DFT results

formula, symmetry, method, result
C6H6BrCuNO4, P21/c, r2SCAN+rVV10, Js 0.056 T
LaYTi, "P4/nmm, No. 129", r2SCAN, Js 0.089 T; spin polarisation at the Fermi level -27 %
CeU3O8, "Cmmm, No. 65", r2SCAN+U, Js 0.43 T; spin polarisation at the Fermi level 100 %
ZrRu5Ga4, P4/mmm, r2SCAN, Js 0.065 T; spin polarisation at the Fermi level -24 %